harmonic transition-state theory on optB88-vdW//rev-vdW-DF2 gives the reaction Mo(HN(CH3)2)(N(CH3)2)3N* → Mo(N(CH3)2)3N* + HN(CH3)2* on Mo/N-terminated β-Mo2N(001) (remark: the same calculation in rev-vdW-DF2 missed its lab check on barriers; only an estimate, as no saddle converged) a log10 of the forward rate coefficient in s⁻¹ at 200 °C of 5.2, a log10 of the forward rate coefficient in s⁻¹ at 300 °C of 6.8, a log10 of the forward rate coefficient in s⁻¹ at 400 °C of 8.0 and a log10 of the reverse rate constant in s⁻¹ at 300 °C, per site at unit coverages of -9.7. harmonic transition-state theory on optB88-vdW//rev-vdW-DF2 gives the dissociation of adsorbed SiH₄ into adsorbed SiH₃ and adsorbed H on the Si-terminated (011) surface of PtSi (b < a < c setting) precovered with 17.7 Pt per nm² (1.58 nm² of surface per periodic cell) (remark: the same calculation in rev-vdW-DF2 missed its lab check on clean surfaces' barriers; an adsorbed state may be short-lived; it may split as it lands; the saddle has no imaginary mode on a rigid slab) a log10 of the forward rate coefficient in s⁻¹ at 200 °C of 10.7, a log10 of the forward rate coefficient in s⁻¹ at 300 °C of 10.9 and a log10 of the forward rate coefficient in s⁻¹ at 400 °C of 11.0. harmonic transition-state theory on optB88-vdW//rev-vdW-DF2 gives the Si₂Cl₆* → 2 SiCl₃* reaction on silicon-terminated NiSi₂(111) carrying a 5.2 nm⁻² CO precoverage (1.15 nm² of surface per periodic cell) (remark: the same calculation in rev-vdW-DF2 missed its lab check on clean surfaces' barriers; only an estimate, as no saddle converged; may be too fast, as any rise to the separated fragments isn't counted) a log10 of the forward rate coefficient in s⁻¹ at 200 °C of -0.2, a log10 of the forward rate coefficient in s⁻¹ at 300 °C of 1.9, a log10 of the forward rate coefficient in s⁻¹ at 400 °C of 3.4 and a log10(s_r) at 300 °C, with s_r the reactive sticking coefficient without blocking by the layer of -8.1. harmonic transition-state theory on optB88-vdW//rev-vdW-DF2 predicts that Si₂H₆* → SiH₃SiH₂* + H* on Mo(321) precovered with 5.4 Si/nm² (1.11 nm² of surface per periodic cell) (remark: the same calculation in rev-vdW-DF2 missed its lab check on clean surfaces' barriers; an adsorbate has partly split; it may split as it lands) has a log10 of the forward rate coefficient in s⁻¹ at 200 °C of 11.6, a log10 of the forward rate coefficient in s⁻¹ at 300 °C of 11.9 and a log10 of the forward rate coefficient in s⁻¹ at 400 °C of 12.1. harmonic transition-state theory on rev-vdW-DF2 gives the reaction Ni(CH3CH(CH2)CH3)Cl* → Ni(CH3C(CH2)CH3)Cl* + H* on Al-terminated NiAl(100) (remark: this method missed its lab check on barriers; the barrier may be too low, as DFT didn't follow the whole path) a log10 of the forward rate coefficient in s⁻¹ at 200 °C of 10.1, a log10 of the forward rate coefficient in s⁻¹ at 300 °C of 10.6 and a log10 of the forward rate coefficient in s⁻¹ at 400 °C of 11.0. harmonic transition-state theory on RPBE//rev-vdW-DF2 gives the reaction Mo(CH3C(CH2)(CH3)N)((CH3)3CN)* → Mo((CH3)3CN)* + CH3C(CH2)(CH3)N* on Si-terminated Mo5Si3(110) a log10 of the forward rate coefficient in s⁻¹ at 200 °C of 0.4, a log10 of the forward rate coefficient in s⁻¹ at 300 °C of 2.6, a log10 of the forward rate coefficient in s⁻¹ at 400 °C of 4.2 and a log10 of the reverse rate constant in s⁻¹ at 300 °C, per site at unit coverages of 6.6. harmonic transition-state theory on RPBE//rev-vdW-DF2 predicts that the fragmentation of surface-bound CH₂C(CH₂)NC(CH₂)N into CH₂C(CH₂)N and CH₂CN adsorbates on NiSi(010) (Ni and Si in the terminating layer, unit cell edges b < a < c) (remark: the surface itself rearranges; the barrier may be too low, as DFT didn't follow the whole path) has a log10 of the forward rate coefficient in s⁻¹ at 200 °C of 6.2, a log10 of the forward rate coefficient in s⁻¹ at 300 °C of 7.6 and a log10 of the forward rate coefficient in s⁻¹ at 400 °C of 8.5. harmonic transition-state theory on RPBE//rev-vdW-DF2 gives the surface reaction SiBr₃Cl_ads → SiBr₃_ads + Cl_ads on tetragonal MoSi₂(110) terminated by both Mo and Si atoms (remark: the barrier may be too low, as DFT didn't follow the whole path) a log10 of the forward rate coefficient in s⁻¹ at 200 °C of 8.7, a log10 of the forward rate coefficient in s⁻¹ at 300 °C of 9.4, a log10 of the forward rate coefficient in s⁻¹ at 400 °C of 9.8, a log10 of the reverse rate constant in s⁻¹ at 300 °C, per site at unit coverages of 4.7 and a log10 of the reactive uptake coefficient per gas-surface collision at T = 300 °C of -0.2. harmonic transition-state theory on RPBE//rev-vdW-DF2 predicts that the CH₃CH₂I* → CH₃CHI* + H* step on an Rh(111) slab with 2.5 Me-amd per nm² already adsorbed (1.57 nm² cell, Me-amd: N,N'-dimethylacetamidinate) (remark: the barrier may be too high, as the path starts above the reactants' lowest state; the reactant is unbound in this method, so this means little) has a log10 of the forward rate coefficient in s⁻¹ at 200 °C of -6.7, a log10 of the forward rate coefficient in s⁻¹ at 300 °C of -3.6 and a log10 of the forward rate coefficient in s⁻¹ at 400 °C of -1.3. harmonic transition-state theory on rev-vdW-DF2 predicts that the surface reaction SiH₄(ads) + F(ads) → SiH₃(ads) + HF(ads) on Ir(211) bearing 12.8 preadsorbed F per nm² (1.09 nm² of surface per periodic cell) (remark: this method missed its lab check on clean surfaces' barriers; the layer rearranges into a higher form than its reference, and a lower one may exist; a pose with a barely broken bond is lower; an adsorbed state may be short-lived; it may split as it lands) has a base-10 logarithm of the per-site forward rate constant in s⁻¹ at 200 °C and unit coverages of 7.7, a base-10 logarithm of the per-site forward rate constant in s⁻¹ at 300 °C and unit coverages of 8.6 and a base-10 logarithm of the per-site forward rate constant in s⁻¹ at 400 °C and unit coverages of 9.3. harmonic transition-state theory on optB88-vdW//rev-vdW-DF2 gives the surface dissociation step CH₂C(CH)CH₂* + * → CH₂C(C)CH₂* + H* on Al/Ru-terminated RuAl(110) (remark: the same calculation in rev-vdW-DF2 missed its lab check on barriers) a log10 of the forward rate coefficient in s⁻¹ at 200 °C of 7.2, a log10 of the forward rate coefficient in s⁻¹ at 300 °C of 8.2, a log10 of the forward rate coefficient in s⁻¹ at 400 °C of 9.0 and a log10 of the reverse rate constant in s⁻¹ at 300 °C, per site at unit coverages of 7.2. harmonic transition-state theory on RPBE//rev-vdW-DF2 gives the reaction CH3CCHC(CH3)O* → CH3CCHCCH3* + O* on Co/Si-terminated CoSi2(110) a log10 of the forward rate coefficient in s⁻¹ at 200 °C of 5.2, a log10 of the forward rate coefficient in s⁻¹ at 300 °C of 6.5, a log10 of the forward rate coefficient in s⁻¹ at 400 °C of 7.4 and a log10 of the reverse rate constant in s⁻¹ at 300 °C, per site at unit coverages of -6.8. harmonic transition-state theory on r2SCAN+rVV10//rev-vdW-DF2 gives the reaction CoCp(CO)2* → CoCp(CO)* + CO* on Co/Si-terminated CoSi(100) precovered with 6.4 Cl per nm² (1.56 nm² cell) (remark: the same calculation in rev-vdW-DF2 missed its lab check on clean surfaces' barriers; the surface itself rearranges; the energy of spin polarization is rev-vdW-DF2's; the layer rearranges into a higher form than its reference, and a lower one may exist; the barrier may be too high, as the path starts above the reactants' lowest state; the slab's lower magnetic state isn't used; may be too fast, as any rise to the separated fragments isn't counted) a log10 of the forward rate coefficient in s⁻¹ at 200 °C of 3.2, a log10 of the forward rate coefficient in s⁻¹ at 300 °C of 4.9 and a log10 of the forward rate coefficient in s⁻¹ at 400 °C of 6.1. harmonic transition-state theory on rev-vdW-DF2 gives the reaction TiCpCl3* → TiCpCl2* + Cl* on Al-terminated γ-TiAl(110) precovered with 6.6 H per nm² (1.37 nm² of surface per periodic cell) (remark: this method missed its lab check on clean surfaces' barriers; the layer rearranges into a lower form than its reference; counts from the reactant's rearranged layer; the top may be too high, as its layer is in a higher form than the reactant's; may be too fast, as any rise to the separated fragments isn't counted) a log10 of the forward rate coefficient in s⁻¹ at 200 °C of 11.4, a log10 of the forward rate coefficient in s⁻¹ at 300 °C of 11.6 and a log10 of the forward rate coefficient in s⁻¹ at 400 °C of 11.7. harmonic transition-state theory on RPBE//rev-vdW-DF2 gives the reaction SiCl3N(CH3)2* → N(CH3)2* + SiCl3* on Si-terminated ZrSi2(021) (axes c < a < b) (remark: a lower path, on which other bonds change too, may exist; only an estimate, as no saddle converged; the reactant is unbound in this method, so this means little) a log10 of the forward rate coefficient in s⁻¹ at 200 °C of -6.7, a log10 of the forward rate coefficient in s⁻¹ at 300 °C of -3.4 and a log10 of the forward rate coefficient in s⁻¹ at 400 °C of -1.0. harmonic transition-state theory on optB88-vdW//rev-vdW-DF2 predicts that SiH₃CH₃* → SiH₂CH₃* + H* on O-precovered, Si-terminated Mo₃Si(110) (17.0 O/nm²) (1.35 nm² of surface per periodic cell) (remark: the same calculation in rev-vdW-DF2 missed its lab check on clean surfaces' barriers; the surface itself rearranges; the layer rearranges into a lower form than its reference; it may split as it lands; the layer has a lower arrangement that the search missed; counts from the reactant's rearranged layer; the top may be too high, as its layer is in a higher form than the reactant's; the search may have missed a lower arrangement of the layer; may include a further rebuilding of the surface) has a log10 of the forward rate coefficient in s⁻¹ at 200 °C of 2.9, a log10 of the forward rate coefficient in s⁻¹ at 300 °C of 4.6 and a log10 of the forward rate coefficient in s⁻¹ at 400 °C of 5.8.